| compound | space group | case | functional | lattice constant a [Å] | lattice constant b [Å] | lattice constant c [Å] | density [g/cm³] | mean distance to the nearest neighbour [Å] |
|---|---|---|---|---|---|---|---|---|
| C$_4$H$_2$N$_2$S$_4$ | P2$_1$/c | at 4.5 GPa | rVV10 | 5.044 | 9.729 | 6.881 | 2.293 | 1.360 |